| Crystal | Symmetry | System | Method | Remark | Result |
|---|---|---|---|---|---|
| C$_{5}$H$_{10}$N$_{2}$NiO$_{8}$ | P-1, No. 2 | - | r2SCAN+rVV10 | - | largest single-site spin moment (m$_{max}$) 1.714 μ_B |
| Nb$_{2}$IrCo | R-3m, No. 166 | - | HSE06 | doubtful: the cell isn't fully relaxed | total magnetic moment per atom 0.09 Bohr magnetons per atom |
| Fe$_{3}$Pt$_{2}$Ni$_{3}$ | P-4m2, No. 115 | - | EAM (force field) | - | min. optical phonon freq. at Γ (imag. as negative) 92.85 cm-1 |
| MnNi7 | Fm-3m | at 4 GPa | HSEsol | - | total magnetic moment per atom 1.15 Bohr magnetons per atom |